Task: estimate the r2SCAN-D4//PBE0-D3(BJ) result for the gas-phase reaction VCl4 → VCl3 + Cl.
Answer: bond-breaking enthalpy at 298 K 336.9 kJ mol⁻¹

Task: estimate the r2SCAN-D4//PBE0-D3(BJ) result for the gas-phase reaction As(NHMe)3 → As(NHMe)2 + NHMe (remark: not checked against measurements).
Answer: bond-breaking enthalpy at 298 K 246.7 kJ mol⁻¹